Calculations on aqueous-phase [CrCl₂(OH)₂(H₂O)₂]− (octahedral, quartet) with B3LYP-D4/C-PCM with no outer waters yield a highest ν_harm of 3813 cm-1.

Calculations on aqueous [Zn(C2H4NO2)(H2O)4]⁺ (octahedral, singlet, ligand bound by 1 amine N and 1 carboxyl O; ligand, in any protonation state: glycinate) with B3LYP-D4/C-PCM with no outer waters yield a highest ν_harm of 3832 cm-1.